{"formula": "BaSiAs2", "sg": "I-42d", "xc": "r2SCAN and r2SCAN+rVV10", "static dielectric constant κ": 15.8}
{"formula": "CsSbO(OH)4", "sg": "P-1", "xc": "r2SCAN", "static dielectric constant κ": 6.3}
{"formula": "Gd2CuS2O14Te2", "sg": "P-1, triclinic", "xc": "r2SCAN and HSE06", "static dielectric constant κ": 9.4}
{"formula": "CaNi3(CO3)4", "sg": "R32", "xc": "r2SCAN+U and HSE06", "static dielectric constant κ": 8.8}